Zr3Ge3N8 (space group Imm2), neutral Li interstitial, 28-atom cell, from the pure elements by LDA (remark: doubtful: it includes the strain energy of another functional's geometry) => defect formation energy -1.10 eV